DFT results

HSE06 run on m-hafnia, Ti–Li complex (Ti_Hf–Li_i), charge 0, spin 1/2, about C1 symmetry, nucleus: Hf with 7 O at 2.04 to 2.25 Å, 3.37 Å from the atom with the most spin (remark: hardly checked against measurements for such a metal; the isotropic part lacks core polarization) finished: ¹⁷⁷Hf principal hyperfine coupling constant (smallest in magnitude) = 5.96 MHz, ¹⁷⁷Hf HFC principal value Aii (second largest in magnitude) = 6.36 MHz, largest-magnitude principal value of the ¹⁷⁷Hf hyperfine tensor = 6.76 MHz
HSE06 run on HfZrO4 (space group Pc), Al on Hf's site next to interstitial H, polar orthorhombic phase, Hf and Zr in alternate (001) planes, charge +1, spin 1/2, about C1 symmetry, nucleus: Hf with 7 O at 2.08 to 2.22 Å, 2.13 Å from the atom with the most spin (remark: a lower, rearranged state exists; the isotropic part lacks core polarization) finished: ¹⁷⁷Hf principal hyperfine coupling constant (smallest in magnitude) = -22.0 MHz, ¹⁷⁷Hf HFC principal value Aii (second largest in magnitude) = -22.8 MHz, largest-magnitude principal value of the ¹⁷⁷Hf hyperfine tensor = -24.7 MHz
HSE06 run on hafnium orthosilicate (HfSiO4) (space group I4_1/amd), La–vacancy complex (La_Hf–V_O), charge -2, spin 1/2, about Cs symmetry, nucleus: Hf with 7 O at 2.10 to 2.28 Å, with the most spin (remark: hardly checked against measurements for such a metal; the orbital term is left out, and may be large; the isotropic part lacks core polarization) finished: ¹⁷⁷Hf principal hyperfine coupling constant (smallest in magnitude) = 147 MHz, ¹⁷⁷Hf HFC principal value Aii (second largest in magnitude) = 159 MHz, largest-magnitude principal value of the ¹⁷⁷Hf hyperfine tensor = 194 MHz